compound & case & theory & remark & work function Φ [eV] \\
\hline
NbSeTe & 2D form, 2L, θ = 180°, Se atop Nb & rev-vdW-DF2 & doubtful & 5.26 \\